Q: What does VASP (PBEsol) give for L12-structured Ru3Ta with the Ta-richness parameter set to 0.8?
A: The mean surface energy is 2.76 J/m², the spread of the work function is 259 meV and the mean surface stress is 2.03 N/m.